{"compound": "Sc6GaS4", "space_group": "Cmcm, orthorhombic", "method": "r²SCAN+rVV10", "atomic volume [Å³/atom]": 18.7}
{"compound": "(001) AgAlP2Se6 surface", "space_group": "C2, monoclinic", "method": "the study of adsorption in HSE06 (starting from r²SCAN+rVV10's structures)", "HSE06 adsorption energy of CO [eV]": 0.01}
{"compound": "(11-22) AlB2-type ThNi2 surface", "system": "spin polarization neglected", "method": "DFT (PBEsol)", "surface formation energy [J/m²]": 1.50}
{"compound": "(10-14) HfNbC2 surface", "space_group": "R-3m, rhombohedral", "method": "DFT (r2SCAN)", "H2O adsorption energy ΔE_ads in the molecular state from r2SCAN [eV]": -0.76}
{"compound": "CoRh2O4", "space_group": "Fd-3m, cubic", "method": "PBE0", "atomic volume [Å³/atom]": 10.9}
{"compound": "HfZrO4", "space_group": "P-4m2, tetragonal", "system": "cobalt at the hafnium position (Co_Hf)", "method": "r²SCAN, against HSE06's band edges", "defect donor level below the conduction band edge [eV]": 4.58, "acceptor level above the VBM [eV]": 1.48, "deepest defect level measured from the nearest band edge [eV]": 2.41}
{"compound": "(331) TiNiSb surface", "space_group": "F-43m, cubic", "method": "r²SCAN+rVV10", "surface formation energy [J/m²]": 1.46}
{"compound": "chalcopyrite ZnSnAs2", "method": "the study of doping limits (r²SCAN+rVV10, against HSE06's band edges)", "n-type pinning energy below the CBM [eV]": -0.28, "E_F − E_V at the p-type doping limit [eV]": -0.28}